Simulation summary

Formula, Space group, Case, Method, Remark, Result
Ag2Cu2TiS4, I-42m, "Al substituting for Ti, 1 in 4", r²SCANh, doubtful, net spin moment of the cell 1 μB
monoclinic PbN3Cl, P2_1/m, "S_Cl center, site fraction 1/6", PBEsol, doubtful, net spin moment of the cell 0.499 μB; largest spin moment on one atom 0.166 μB
tetragonal Rb2TeAt6, I4/m, "Te_At^0 center (5-fold site), calculated in a cell of 36 atoms", LDA, -, net spin moment of the cell 1 μB; largest spin moment on one atom 0.645 μB
monoclinic K2SrThS4, P2/m, "V_K^0 center (site 1 of 2), calculated in a cell of 48 atoms", LDA, doubtful, net spin moment of the cell 0.346 μB; largest spin moment on one atom 0.059 μB
BaB2VO6, R-3, "Hg substituting for B, 1 in 8", TASK, -, net spin moment of the cell 3 μB; largest spin moment on one atom 1.140 μB
monoclinic Si, C2/m, "Al_Si center (site 1 of 4), x_Al = 2.08%", DD-r²SCANH, doubtful, net spin moment of the cell 1 μB
rhombohedral LaAlO3, R-3c, "Pb substituting for Al, 7.14% Pb", r2SCAN, -, net spin moment of the cell 1 μB; largest spin moment on one atom 0.224 μB
Sr2NiPoO6, C2/m, "N substituting for O (5-fold site), 1 in 18", PBEsol, "doubtful: the moment doesn't fit the electron count, so bands are partly filled on this k-mesh", net spin moment of the cell 0.874 μB; largest spin moment on one atom 0.356 μB
CuSiO3, Pmma, "Au substituting for Cu, 1 in 6", r²SCAN+rVV10, not the ground state, net spin moment of the cell 4 μB; largest spin moment on one atom 0.725 μB
hexagonal WMo2Se2Te4, P-6m2, "Sb_W center, site fraction 1/4", optB88-vdW, doubtful, net spin moment of the cell 0.002 μB; largest spin moment on one atom 0.001 μB
akimotoite (MgSiO3), -, "Br_O center, x_Br = 16.7%", PBEsol, -, net spin moment of the cell 1 μB; largest spin moment on one atom 0.122 μB
trigonal W2Mo2S5Te3, P3m1, "V_Te^0 center (site 2 of 3), calculated in a cell of 48 atoms", PBEsol, -, net spin moment of the cell 0.000 μB; largest spin moment on one atom 0.000 μB
K2PtAs2, C2/c, "neutral As interstitial, 30-atom cell", r2SCAN, -, net spin moment of the cell 1 μB; largest spin moment on one atom 0.151 μB
TiS3, P21/m, "La substituting for Ti, 1 in 8", r²SCAN+D3(BJ), -, net spin moment of the cell 1 μB; largest spin moment on one atom 0.094 μB
monoclinic RbTaSBr4, C2, "V_Br^0 center (3-fold site), calculated in a cell of 28 atoms", r2SCAN, -, net spin moment of the cell 1 μB; largest spin moment on one atom 0.372 μB
trigonal RaCoTeO6, P312, "Ra_i^0 center, calculated in a cell of 27 atoms", HSE06, -, net spin moment of the cell 1 μB; largest spin moment on one atom 0.194 μB
orthorhombic CsFeCl4, Pnma, "Cl_i^0 center, calculated in a cell of 24 atoms", r2SCAN, -, net spin moment of the cell 19 μB; largest spin moment on one atom 3.890 μB
SnZrBr6, C2/m, "Sb substituting for Sn, 1 in 4", rVV10, -, net spin moment of the cell 1 μB; largest spin moment on one atom 0.440 μB
MgGaAlO4, Cm, "Zn substituting for Al (6-fold site), 1 in 8", WC, -, net spin moment of the cell 1 μB; largest spin moment on one atom 0.237 μB
Zn2Cr3O8, C2/m, "Al substituting for Zn, 1 in 4", HISS, -, net spin moment of the cell 13 μB; largest spin moment on one atom 2.287 μB
AuBe5-type UNi5, -, "Fe_Ni center (16-fold site), site fraction 1/20", PBEsol, "doubtful: the moment doesn't fit the electron count, so bands are partly filled on this k-mesh", net spin moment of the cell 2.143 μB; largest spin moment on one atom 2.456 μB
monoclinic Sr2SiCN4, C2/m, "Ga_Si center, site fraction 1/4", PBEsol, -, net spin moment of the cell 0.998 μB; largest spin moment on one atom 0.246 μB
cubic Zr3SnO8, P-43m, "Ga_Sn center, site fraction 1/4", LDA, -, net spin moment of the cell 1 μB; largest spin moment on one atom 0.084 μB
AgTlSnF6, P312, "neutral Li interstitial, 27-atom cell", PBEsol, -, net spin moment of the cell 1 μB; largest spin moment on one atom 0.082 μB